amorphous In-Ga-Zn oxide (In:Ga:Zn = 2:1:3), O atom (bonded to 1 In, 1 Ga and 2 Zn; 3.01 Å from the defect) at an O vacancy (charge +2; the missing O was bonded to 2 In, 1 Ga and 1 Zn; nearest metals In at 2.4 Å, In at 2.5 Å, Zn at 2.6 Å, Ga at 2.8 Å and Zn at 2.9 Å) | r²SCAN (remark: such values missed their lab check; a learned potential made the glass; the sign means little, as η is near 1) | quadrupole coupling C_Q of ¹⁷O -1.39 MHz | field-gradient asymmetry η 0.91
gas-phase dissociative ionization e⁻ + BCl3(OMe2) → BCl3 + Me2O⁺ + 2 e⁻ | ωB97M-V//ωB97X-D3(BJ) (remark: not checked against measurements) | thermochemical threshold energy at 0 K 10.28 eV
gas-phase reaction TiEt4 + H2S → TiEt3(SH) + C2H6 | r²SCAN-D4//PBE0-D3(BJ) (remark: not checked against measurements; the barrier from the reactants' complex may be much higher) | activation enthalpy at 298 K (one step, from separated reactants) 14.1 kJ/mol
EI fragmentation of gaseous Ti(OH) to Ti⁺ (Ti(OH) + e⁻ → Ti⁺ + OH + 2e⁻) | CCSD(T)//ωB97X-D3(BJ) (remark: not checked against measurements; a ground state's spin is unsure) | thermochemical threshold energy at 0 K 11.45 eV